CoGe$_{2}$ [Cmce], under biaxial strain of -1.5% in the (001) plane / PET-OMat-S (machine-learned potential) (remark: without LO-TO splitting) / highest optical phonon frequency at Γ 285 cm^-1
α-SnS [Pnma], +2.4% biaxial (010) strain at constant perpendicular cell length / DFT (r2SCAN) (remark: without LO-TO splitting) / highest optical phonon frequency at Γ 297 cm^-1